Crystal	Space group	Method	Remark	Magnetic moment per atom [μ_B/atom]
NaAgZnSiS4	Pc	r2SCAN+rVV10	-	0.00
orthorhombic lutetium tungstate	Pba2, orthorhombic	r2SCANh	-	0.00
rhombohedral LiHoS2	R-3m, rhombohedral	r2SCAN+rVV10	4f moments left out	0.00
rhombohedral La3Sm9Sc7Ga9Al3SbO48	R3, rhombohedral	r2SCAN meta-GGA	4f moments left out	0.00
cubic ErMgHg2	Fm-3m, cubic	DFT-LDA	4f moments left out	0.00
CdCN2	R-3m	HSE06 hybrid DFT	-	0.00
monoclinic Na3SnCl7	Cm, monoclinic	r2SCAN+rVV10	-	0.00
monoclinic Cd2InAlSb2Te2	C2, monoclinic	r2SCAN+rVV10	-	0.00
tetragonal tungsten(VI) oxytetrachloride	I4, tetragonal	r2SCAN+rVV10	-	0.00
MgIr2Sn2	P-3m1	r2SCAN meta-GGA	-	0.00
cubic NaFe4P12	Im-3, cubic	r2SCAN meta-GGA	-	0.16
CsMnP	P4/nmm	r2SCAN+rVV10	-	0.00